Computed values

GAM gives Ti2IrNiCu2Al2 (space group P-4m2) a density of electronic states g(E) within roughly 0.4 eV on either side of the Fermi level of 0.579 states/eV per atom.
DFT-r2SCAN gives Zr4InC2S (space group P-6m2, No. 187) a lattice parameter a of 3.394 Å and a length of lattice vector c of 13.60 Å.
DFT-HSE06 gives a neutral Al-on-Au antisite (12-fold site) in Au7Al3 (space group P63mc) (40-atom cell) a density of electronic states g(E) within roughly 0.4 eV on either side of the Fermi level of 0.252 states/eV per atom.
DFT-r2SCAN predicts that a neutral vacant Zr site (Vac_Zr) (site 3 of 3) in HfZr3NbN5 (space group R3m, No. 160) (pure-element reservoirs, 30-atom supercell) has a formation energy E_f of 2.48 eV.
r2SCAN+SOC gives the (110) surface of MnP-type PtGe (space group Pnma) (9.4 Å film) a density of electronic states g(E) within roughly 0.2 eV on either side of the Fermi level of 0.408 states/eV per atom.
DFT-PBEsol predicts that ordered K2SiAs0.5P1.5 (space group Cm, No. 8) has a formation enthalpy of -0.48 eV atom⁻¹.
DFT-r2SCAN gives Ti5Pt3 (space group P-4m2) a lattice parameter a of 4.961 Å and a length of lattice vector c of 5.065 Å.
SCAN0 predicts that P substituting for O (site 2 of 3) in SrTa4O11 (space group P6322) (1 in 22) has a computed widest band gap in the vicinity of the Fermi level of 2.993 eV, a computed gap between the highest occupied and lowest unoccupied levels of 2.993 eV, a net spin magnetic moment per cell of 1 μB and a largest local spin magnetic moment μ_spin of 0.395 μB.